Calculated properties

As1 Te2 (C2/m) by SCAN (remark: doubtful: the gap is so narrow that the bands may be crossed or inverted) -> calculated band-gap energy 0.12 eV